DFT results

Within r2SCAN meta-GGA, NbW2Mo4 [C2/m] (+1.6% uniaxial strain along [001]) is found to have a density of states within about 0.2 eV of the Fermi level of 0.463 states/eV per atom and a uniaxial stress, positive in tension of 4.419 GPa.
Within DFT-LDA, Ni7Al [Fm-3m] is found to have a net moment of 0.30 μB per atom.
Within SevenNet-l3i5+D3(BJ) (machine-learned potential), CsScSe2 [C2/c] is found to have a shear modulus (Hill average) of 6.17 GPa, a Young's modulus (Hill average) of 16.13 GPa, a Poisson's ratio (Hill average) of 0.308, a longitudinal speed of sound in a polycrystal of 2.473 km/s, a transverse speed of sound in a polycrystal of 1.303 km/s and an elastic Debye temperature of 128.6 K.
Within r2SCAN meta-GGA, bcc Ag (at a pressure of 7.5 GPa) is found to have a density of states within about 0.2 eV of the Fermi level of 0.263 states/eV per atom and a mean Fermi velocity of 14.53 10⁵ m/s.
Pd3Ag2Pb [Cmmm] was studied in PET-OMat-S (machine-learned potential), where its volume equals 17.6 Å³ per atom.
SrHfP2O8 [P-3] was studied in DFT (PBEsol), where its energy of formation equals -2.94 eV per atom.
Within HSE06 hybrid DFT, β-ZrSi [Cmcm] (-3% strain applied along the [001] axis) is found to have a density of states within about 0.2 eV of the Fermi level of 0.219 states/eV per atom, a mean Fermi velocity of 5.898 10⁵ m/s, an energy relative to the unstrained cell of 9.689 meV/atom and a uniaxial stress, positive in tension of -6.233 GPa.
Within HSE06 hybrid DFT, Ca2SF2 [P-3m1] is found to have an energy of formation of -3.34 eV per atom.
Nb3MoAs6 [Cm] (at a pressure of 6 GPa) was studied in r2SCAN meta-GGA, where its lattice constant a equals 13.38 Å, its lattice constant b equals 3.279 Å, its lattice constant c equals 9.772 Å, its density equals 7.694 g/cm³, its mean distance to the nearest neighbour equals 2.532 Å and its shortest distance from Nb to its first shell of neighbours equals 2.534 Å.
V4CuNi3 [Fmm2] ((001) in-plane biaxial strain of -0.75%) was studied in r2SCAN meta-GGA, where its volume equals 11.7 Å³ per atom.
InAl2As3 [Imm2] (+2% strain applied along the [001] axis) was studied in DFT (PBEsol), where its mean electron mass equals 0.07 electron masses.
Within rev-vdW-DF2, SnMgSeTe [P6_3mc] is found to have a hole mass (harmonic mean over directions) of 0.470 m_e.
ordered Cs0.5Rb1.5PBr5 [Pmm2] (at a pressure of 0.5 GPa) was studied in DD-PBE0+SOC, where its theoretical smallest direct gap equals 4.375 eV.
IrCo6Ti5 [Cmmm] (cell parameters taken from IrCo6Ni5) was studied in r2SCAN+rVV10, where its density of states within about 0.4 eV of the Fermi level equals 1.031 states/eV per atom.
Within r2SCAN meta-GGA, cubic NaNbO3 (remark: doubtful) is found to have a mean electron mass of 0.42 electron masses.
ordered HfMo0.5W0.5O5 [Pm] ((001) in-plane biaxial strain of +0.5%) was studied in r2SCAN+rVV10, where its theoretical band gap equals 1.22 eV.
Within r2SCAN meta-GGA, FeRh2S4 [P-1] (-1% strain applied along the [001] axis) is found to have a volume of 16.6 Å³ per atom.
Within r2SCAN meta-GGA, Cu2In5GaP4S4 [I-42m] is found to have an energy of formation of -0.51 eV per atom.
Lu2AsTe [P-6m2] was studied in r2SCAN meta-GGA, where its density equals 9.079 g/cm³, its mean distance to the nearest neighbour equals 2.894 Å, its lattice constant a equals 4.085 Å and its lattice constant c equals 27.97 Å.
Fe2CoNi9 [P4/mmm] was studied in SCAN+rVV10 (remark: doubtful: it includes the strain energy of another functional's geometry), where its energy of formation equals -0.11 eV per atom.
Ni5PbGe [P4/mmm] was studied in HSE06 hybrid DFT, where its density of states within about 0.2 eV of the Fermi level equals 0.147 states/eV per atom, its shear modulus (Hill average) equals 67.23 GPa, its Young's modulus (Hill average) equals 177.5 GPa, its elastic constant C11 equals 236.2 GPa, its elastic constant C12 equals 131.9 GPa and its elastic constant C13 equals 126.5 GPa.
Experimentally, Rb2FeF5 (Pnma) has an ordered moment of 3.5 μB (for Fe, 0 K, neutron diffraction). Within DD-r2SCANH, Rb2FeF5 [P4/mmm] is found to have a largest spin moment on one atom of 4.467 μB.
Within WC, TaRu [P4/mmm] (-1% biaxial strain in the (100) plane) is found to have a density of states within about 0.2 eV of the Fermi level of 1.007 states/eV per atom and a mean Fermi velocity of 4.768 10⁵ m/s.
Within MACE-MPA-0 (machine-learned potential), ZrNbVN3 [Imm2] ((001) in-plane biaxial strain of -1.6%) is found to have an energy relative to the unstrained cell of 6.524 meV/atom and a mean in-plane stress, positive in tension of -6.213 GPa.
B4PAsSb2 [Amm2] was studied in DFT (PBEsol), where its hole mass (harmonic mean over directions) equals 0.232 m_e.
Within r2SCAN meta-GGA, CoPt7 [Fm-3m] (no spin) is found to have a density of states within about 0.4 eV of the Fermi level of 1.700 states/eV per atom.
Y2MnNi4Sb3 [P-4m2] was studied in MS1 (remark: doubtful: it includes the strain energy of another functional's geometry), where its energy of formation equals -0.64 eV per atom.
In the lab, TiN (Fm-3m) shows a formation enthalpy of -80 kcal/mol, or -1.73 eV/atom (298 K). TiN [F-43m] was studied in MACE-MPA-0 (machine-learned potential), where its energy of formation equals -1.44 eV per atom.
CrIr2Ge [Fm-3m] was studied in r2SCAN meta-GGA, where its density of states within about 0.2 eV of the Fermi level equals 0.581 states/eV per atom, its mean Fermi velocity equals 2.619 10⁵ m/s, its spin polarisation near the Fermi level equals 98.02 % and its largest spin moment on one atom equals 2.862 μB.
VZnHgGa [I4/mmm] was studied in HSE06 hybrid DFT, where its density of states within about 0.4 eV of the Fermi level equals 0.259 states/eV per atom.
Ba2FeCu3Ga10 [Cm] (at a pressure of 2.5 GPa) was studied in r2SCAN meta-GGA, where its density of states within about 0.4 eV of the Fermi level equals 0.351 states/eV per atom.
Within PET-MAD-S 1.6 (machine-learned potential), ZrV2C2 [Immm] is found to have a lowest optical phonon at the zone centre (negative if imaginary) of 155.7 cm⁻¹.